First-principles data

AlRuO4 (space group P21/c) by r2SCAN meta-GGA → average Bader charge of Al 2.60 e, average Bader charge of Ru 2.19 e, average Bader charge of O -1.20 e